First-principles data

We ran ωB97X-D3(BJ) on the gas-phase addition Mo((CH3)3CN)2Cl2 + N2H4 → Mo((CH3)3CNH)((CH3)3CN)(NH2NH)Cl2 and found that its Hirshfeld charge on the Mo in the product is 0.71 e.